Simulation summary

compound & symmetry & case & method & remark & result \\
\hline
hydroxylated (101) face of α-cristobalite SiO$_2$ with 4.9 OH nm⁻² present as single silanols & - & band of the bend of CH bonded to two C and Ru (mixed with the C-C stretch of CH bonded to two C and Ru; the 4th highest in wavenumber of 5 such; 2 modes per cell) at the reacting site after the step O-H* + RuCp2 → O-Ru(C5H5)* + CpH, cell covering 1.6 square nanometres & r2SCAN+rVV10 & the product may have lower forms & share of the named motion in the band 52 % \\
ZnCl$_2$* → ZnCl* + Cl* on Rh(111) already carrying 11.9 × 10¹⁴ Zn adatoms/cm² & - & 1.01 nm² of surface per periodic cell & r2SCAN+rVV10//rev-vdW-DF2 & this method puts whole depositions too far uphill; the surface itself rearranges; an adsorbed state may be short-lived; the layer rearranges into a higher form than its reference, and a lower one may exist; the slab's lower magnetic state isn't used & reaction energy (each species adsorbed separately) 0.10 eV \\
reduced-density amorphous InGaZnO$_4$ (ρ = 4.75 g cm⁻³) & - & O atom (bonded to 1 In, 1 Ga and 1 Zn at 1.81 to 2.03 Å), defect-free, melt-quenched sample 1 & r2SCAN & such values missed their lab check; a learned potential made the glass & quadrupole coupling C_Q of ¹⁷O 3.69 MHz; field-gradient asymmetry η 0.77 \\
alpha-Al$_2$O$_3$ & R$\bar{3}$c & missing oxygen atom (v$_{O}$), charge-state-specific ground-state geometry & r2SCAN & not checked against measurements & transition level above valence band (+2/+1) 2.62 eV; pressure coefficient of the transition level's height above the valence band (+2/+1) -20 meV/GPa; pressure coefficient of the transition level's depth below the conduction band (+2/+1) 70 meV/GPa \\
free-standing (010) slab of polar orthorhombic (Pca21) Hf$_{0.5}$Zr$_{0.5}$O$_2$ with 6 cation layers & - & polar axis along c, alternating Hf and Zr planes, 2 NH$_3$ adsorbed per 27 Å² surface cell on each side & r2SCAN+rVV10 & not checked against measurements; sensitive to the arrangement of H & magnitude of the difference between its faces' vacuum levels 0.00 eV; change in ionisation energy from the bare film (from the bulk band edge, mean of both faces) -3.20 eV \\
the aqueous cleavage of the Ga-O bond of Ga(OH)2(H2O)-OSi(OH)3 (a cluster model of a silicate of Ga) by HF2⁻ & - & 3 further explicit waters, etchant at 1 mol/L, a path on which the metal first binds the new group & ωB97M-V/C-PCM//B3LYP-D4 & this method missed its lab check; the metal has fewer neighbors than in many solids, so may react far more easily than its film; the metal may hold too few waters; ωB97M-V's barriers on metals are below measured ones; forms with a further bridge, which can be much lower, were left out & Gibbs energy barrier at 25 °C (largest rise from the reactants or any minimum reached first) 36.5 kJ/mol; log10 of the Eyring rate per bond in s⁻¹ (25 °C, 1 mol/L of etchant) 6.4 \\
isolated system of one neutral germanium atom and one neutral tin atom & - & lowest state identified, spin-unrestricted SCF & scalar-relativistic r2SCAN & - & expectation value of S² (2.2 Å apart) 2.01 \\
wurtzite GaN & - & gallium-on-nitrogen antisite (Ga$_{N}$), overall spin moment 2 μB when the defect charge is 0, 1 μB when it is -1 & HSE06 & such values missed their lab check & relaxation energy (charge 0, from the geometry of charge -1) 0.54 eV; Huang Rhys factor (charge 0, from the geometry of charge -1) 14; effective phonon energy (charge 0, along the 0/-1 configuration coordinate) 31 meV; relaxation energy (charge -1, from the geometry of charge 0) 0.53 eV; Huang Rhys factor (charge -1, from the geometry of charge 0) 14; effective phonon energy (charge -1, along the 0/-1 configuration coordinate) 32 meV \\
wurtzite AlN with zirconium substituted on 6.25% of cation sites and a compensating cation-vacancy concentration of 2.08% of cation sites & - & (0001) film, biaxial strain ε = -2%, one quasi-random cation arrangement in an Al$_{44}$Zr$_3$N$_{48}$ cell & PBEsol & not checked against measurements & lattice constant a 3.095 Å; lattice constant c 5.034 Å \\
one Bi atom on free-standing pristine monolayer 1T-HfSe2 & - & where it lands & r2SCAN+rVV10 & the spin state depends on the k-mesh & Hirshfeld moment of Bi 1.83 μB; net spin moment 3 μB \\
In,Ta-codoped polar orthorhombic Hf$_{0.5}$Zr$_{0.5}$O$_2$ (Pca2₁) with 12.5% In and 12.5% Ta on the cation sites & - & zero external stress, one special quasi-random Hf$_{12}$Zr$_{12}$In$_4$Ta$_4$O$_{64}$ cell, domain-wall-free switching with interchange of the spacer and polar layers & r2SCAN & the same calculation in r2SCAN+rVV10 missed its lab check; real films switch at far lower fields & intrinsic coercive field from the path's steepest slope (forward) 16.9 MV/cm; intrinsic coercive field from the path's steepest slope (backward) 12.2 MV/cm \\
Si(110) with each topmost Si atom capped by a single H & - & band of the rock of CH3 bonded to Si (the highest in wavenumber of 3 such; 3 modes per cell) at the reacting site after the step Si-H* + SiMe3(NMe2) → Si-SiMe3* + HNMe2, cell covering 1.3 square nanometres & r2SCAN+rVV10 & not checked against measurements; this method's intensities are noisy on Si and Ge, and weak ones by twofold or more; the product may have lower forms & infrared intensity (per cell, field normal to the surface) 93 km/mol \\